DFT results

We ran r2SCAN+rVV10 on iPrOH adsorbed on Si(100)-(2×1), with one Cl on each dimer atom (coverage 0.85 per nm², intact) and found that its closest nonbonded contact between adsorbate H and surface Cl is 2.82 Å.